Li3Cu2SbO6 (C2/c), compare: mixture | LDA against the same mixture relaxed again | LDA energy relative to the mixture of competing phases: 46 meV per atom
rock-salt LaN (Fm-3m) | r2SCAN+rVV10 | theoretical density: 6.86 g/cm³ | cohesive energy: 6.10 eV per atom; vs experiment: density = 6.9 g/cm³ (cubic, theoretical), cohesive energy = 6.26 eV per atom